DFT results

Q: What does PBEsol give for diffusion of tantalum along the Σ3 (112)[1-10] symmetrical tilt grain boundary in body-centered cubic molybdenum (remark: the same calculation in r2SCAN missed its lab check)?
A: The relative stability of substitutional Ta (energy above the lowest-energy Ta state there) is 0.00 eV and the energy of the Ta_Mo–v_Mo pair above the most favourable Ta configuration there is 2.62 eV.